Simulation summary

PBEsol on HSE06 geometries gives a tantalum atom occupying a tin lattice site complexed with a zinc atom occupying a tin lattice site (Ta_Sn–Zn_Sn) in tetragonal rutile tin dioxide (charge 0, spin 1/2, about Cs symmetry, nucleus: Sn with 6 O at 2.05 to 2.08 Å, 4.8 Å from the atom with the most spin, mean of 2 alike) (remark: the isotropic part lacks core polarization) an isotropic component of the tin-119 hyperfine tensor of 23.2 MHz and an axial component b of the tin-119 hyperfine tensor (A∥ = A_iso + 2b) of -0.23 MHz.